TiPt12Ga3 [P4/mmm]
functional: r²SCAN
4p-projected electron count per Ga site in the occupied bands: 2.1
occupied Ga 4p band center relative to the Fermi level: -4.99 eV

Rb4SnSiS6 [Cm]
functional: r²SCAN+rVV10
3p-projected electron count per S site in the occupied bands: 4.9
occupied S 3p band centre relative to the VBM: -1.44 eV

La6CN2F3 [C2/m]
functional: r²SCAN
5d-projected electron count per La site in the occupied bands: 1.8
occupied La 5d band center relative to the Fermi level: -2.31 eV
4f-projected electron count per La site in the occupied bands: 0.2
occupied La 4f band center relative to the Fermi level: -2.37 eV
2p-projected electron count per C site in the occupied bands: 3.0
occupied C 2p band center relative to the Fermi level: -1.95 eV

Tl3TeBr7 [Cm]
functional: r²SCAN+rVV10
4p-projected electron count per Br site in the occupied bands: 5.3
occupied Br 4p band centre relative to the VBM: -1.72 eV

RbNpWO6 [Imma]
functional: r²SCAN+U
4p-projected electron count per Rb site in the occupied bands: 6.0
occupied Rb 4p band centre relative to the VBM: -10.45 eV
6d-projected electron count per Np site in the occupied bands: 1.5
occupied Np 6d band centre relative to the VBM: -3.97 eV
5f-projected electron count per Np site in the occupied bands: 3.5
occupied Np 5f band centre relative to the VBM: -1.66 eV

C10H14B2Cl4MnN2O4 [P-1]
functional: r²SCAN+rVV10
2p-projected electron count per N site in the occupied bands: 2.8
occupied N 2p band centre relative to the VBM: -7.48 eV
1s-projected electron count per H site in the occupied bands: 0.5
occupied H 1s band centre relative to the VBM: -7.62 eV
3d-projected electron count per Mn site in the occupied bands: 5.2
occupied Mn 3d band centre relative to the VBM: -1.93 eV

Mg5Zr3 [P4/mmm]
functional: r²SCAN
4d-projected electron count per Zr site in the occupied bands: 3.2
occupied Zr 4d band center relative to the Fermi level: -1.46 eV

Ni3Ti(PO4)4 [Pm]
functional: r²SCAN+U
2p-projected electron count per O site in the occupied bands: 5.0
occupied O 2p band center relative to the Fermi level: -3.39 eV

Cs10Po4S [I4/m]
functional: r²SCAN+rVV10
5p-projected electron count per Cs site in the occupied bands: 6.0
occupied Cs 5p band centre relative to the VBM: -8.67 eV
6p-projected electron count per Po site in the occupied bands: 5.3
occupied Po 6p band centre relative to the VBM: -0.27 eV
3p-projected electron count per S site in the occupied bands: 5.4
occupied S 3p band centre relative to the VBM: -0.41 eV

molybdomenite (lead selenite)
functional: r²SCAN
2p-projected electron count per O site in the occupied bands: 4.9
occupied O 2p band centre relative to the VBM: -2.87 eV

C22H16N2 [P-1]
functional: r²SCAN+rVV10
2p-projected electron count per C site in the occupied bands: 2.9
occupied C 2p band centre relative to the VBM: -4.59 eV
1s-projected electron count per H site in the occupied bands: 0.7
occupied H 1s band centre relative to the VBM: -6.06 eV
2p-projected electron count per N site in the occupied bands: 3.6
occupied N 2p band centre relative to the VBM: -3.50 eV

La3Cu2Al4 [C2/m]
functional: r²SCAN
5d-projected electron count per La site in the occupied bands: 2.3
occupied La 5d band center relative to the Fermi level: -1.90 eV
4f-projected electron count per La site in the occupied bands: 0.1
occupied La 4f band center relative to the Fermi level: -1.34 eV
3d-projected electron count per Cu site in the occupied bands: 9.7
occupied Cu 3d band center relative to the Fermi level: -3.25 eV

SrLaCu2Sb2 [P-3m1]
functional: r²SCAN+rVV10
5s-projected electron count per Sb site in the occupied bands: 1.6
occupied Sb 5s band center relative to the Fermi level: -10.01 eV
5p-projected electron count per Sb site in the occupied bands: 4.2
occupied Sb 5p band center relative to the Fermi level: -3.05 eV

V2MoSe2S4 [P3m1]
functional: r²SCAN+rVV10
3d-projected electron count per V site in the occupied bands: 3.8
occupied V 3d band center relative to the Fermi level: -2.85 eV
4d-projected electron count per Mo site in the occupied bands: 5.3
occupied Mo 4d band center relative to the Fermi level: -2.65 eV
4p-projected electron count per Se site in the occupied bands: 4.2
occupied Se 4p band center relative to the Fermi level: -3.15 eV

CaNiZnGe2 [I-4m2]
functional: r²SCAN
3d-projected electron count per Ni site in the occupied bands: 9.0
occupied Ni 3d band center relative to the Fermi level: -1.67 eV
3d-projected electron count per Zn site in the occupied bands: 9.9
occupied Zn 3d band center relative to the Fermi level: -7.78 eV
4s-projected electron count per Ge site in the occupied bands: 1.6
occupied Ge 4s band center relative to the Fermi level: -9.06 eV

SrPdCuSb2 [P4/nmm]
functional: r²SCAN
4d-projected electron count per Pd site in the occupied bands: 9.4
occupied Pd 4d band center relative to the Fermi level: -3.48 eV
3d-projected electron count per Cu site in the occupied bands: 9.8
occupied Cu 3d band center relative to the Fermi level: -2.98 eV
5s-projected electron count per Sb site in the occupied bands: 1.7
occupied Sb 5s band center relative to the Fermi level: -9.60 eV

TiTaNbW [F-43m]
functional: r²SCAN
3d-projected electron count per Ti site in the occupied bands: 2.9
occupied Ti 3d band center relative to the Fermi level: -1.31 eV
5d-projected electron count per Ta site in the occupied bands: 4.0
occupied Ta 5d band center relative to the Fermi level: -1.83 eV
4d-projected electron count per Nb site in the occupied bands: 4.3
occupied Nb 4d band center relative to the Fermi level: -1.88 eV

K3UO2F5 [I41/a]
functional: r²SCAN
2p-projected electron count per O site in the occupied bands: 4.5
occupied O 2p band centre relative to the VBM: -1.70 eV
2p-projected electron count per F site in the occupied bands: 5.6
occupied F 2p band centre relative to the VBM: -1.98 eV

CaAg3 [Pmmn]
functional: r²SCAN
4d-projected electron count per Ag site in the occupied bands: 9.9
occupied Ag 4d band center relative to the Fermi level: -4.93 eV

CaNiTi(PO4)3 [R3c]
functional: r²SCAN+U
2p-projected electron count per O site in the occupied bands: 5.0
occupied O 2p band center relative to the Fermi level: -3.29 eV

Ti6GaAl [P-6m2]
functional: r²SCAN
3p-projected electron count per Al site in the occupied bands: 2.6
occupied Al 3p band center relative to the Fermi level: -2.35 eV

RbY5Se8 [C2/m]
functional: r²SCAN+rVV10
4p-projected electron count per Rb site in the occupied bands: 6.0
occupied Rb 4p band centre relative to the VBM: -10.73 eV
4d-projected electron count per Y site in the occupied bands: 1.8
4p-projected electron count per Se site in the occupied bands: 4.8
occupied Se 4p band centre relative to the VBM: -1.63 eV

LiAcNpO5 [C2/c]
functional: r²SCAN+U
6d-projected electron count per Ac site in the occupied bands: 1.0
occupied Ac 6d band centre relative to the VBM: -2.47 eV
5f-projected electron count per Ac site in the occupied bands: 0.4
occupied Ac 5f band centre relative to the VBM: -1.86 eV
6d-projected electron count per Np site in the occupied bands: 1.6
occupied Np 6d band centre relative to the VBM: -3.23 eV

Tl2PmTbS4 [P2/m]
functional: r²SCAN+rVV10
6s-projected electron count per Tl site in the occupied bands: 1.9
occupied Tl 6s band centre relative to the VBM: -4.55 eV
6p-projected electron count per Tl site in the occupied bands: 0.9
5d-projected electron count per Pm site in the occupied bands: 1.8
5d-projected electron count per Tb site in the occupied bands: 1.8
3p-projected electron count per S site in the occupied bands: 4.7